a mean-field microkinetic model on r2SCAN+rVV10//rev-vdW-DF2 (worse than guessing on published processes) gives thermal ALD of Rh on Rh(111) from Rh(C2H4)2Cp, then (CH3)3CNH2 (doses: 10 Pa for 2 s then 100 Pa for 10 s, with 5 s purges) (remark: this model missed its lab check; the model has no sink for the precursor's carbon, so any that stays limits growth; the slab's lower magnetic state isn't used; no growth of Rh, with solid C favoured; that may be false, as this functional puts deposition too far uphill; not yet steady) a net growth per cycle (GPC) of Rh at 100 °C of 0.00 atoms/nm².